{"compound": "InAgKCsCl6", "space_group": "F-43m, no. 216", "method": "PET-OMAD-S (machine-learned potential)", "remark": "doubtful: the cell and its end members may not have kept one structure", "enthalpy of mixing ΔH_mix from the Fm-3m end members Cs2AgInCl6 and K2AgInCl6 [meV atom⁻¹]": 0.998}